Computed values

Formula & System & Method & Remark & Result \\
\hline
amorphous In-Ga-Zn oxide (In:Ga:Zn = 1:3:2) & O atom (bonded to 1 In, 2 Ga and 1 Zn; 2.37 Å from the defect) at an O vacancy holding two H (charge 0; as two H on metals; the missing O was bonded to 2 Ga and 2 Zn; nearest metals Zn at 1.9 Å, Ga at 2.0 Å, Ga at 2.1 Å, Zn at 2.4 Å and Zn at 3.4 Å) & HSE06 on r2SCAN geometries & such values missed their lab check; a learned potential made the glass & ¹⁷O C_Q 3.51 MHz \\
the aqueous cleavage of the Si-Si bond of SiH2(OH)-SiH3 (a cluster model of silicon) by HF2⁻ with NH4⁺ & 3 further explicit waters, etchant at 1 mol/L, its parts already together, associative path & r2SCAN-D4/SMD//B3LYP-D4 & this method missed its lab check; in ωB97M-V/SMD it lies below a neighboring minimum, so is no barrier from that side & ΔG(isolated reactants → H-transfer TS4) at 25 °C 41.3 kJ mol⁻¹ \\
bixbyite indium oxide & Be_In, charge 0, spin 1/2, on the In site with 6 O at a mean 2.19 Å, about C1 symmetry, nucleus: In with 6 O at 2.11 to 2.25 Å, 2.25 Å from the atom with the most spin & r2SCAN on HSE06 geometries & a lower, rearranged state exists & NQCC of ¹¹⁵In 145 MHz; Voronoi spin population of the atom -0.005 electrons \\
non-crystalline In–Ga–Zn oxide with [In]:[Ga]:[Zn] = 3:2:1 & Ga atom (bonded to 5 O; 3.59 Å from the defect) at interstitial H (charge +1; as a hydroxyl; nearest metals Zn at 2.3 Å, In at 2.4 Å, In at 2.6 Å, In at 2.7 Å and In at 3.5 Å) & LAK on r2SCAN geometries & such values missed their lab check; a learned potential made the glass; the sign means little, as η is near 1 & ⁷¹Ga NMR quadrupolar coupling parameter C_Q 6.0 MHz \\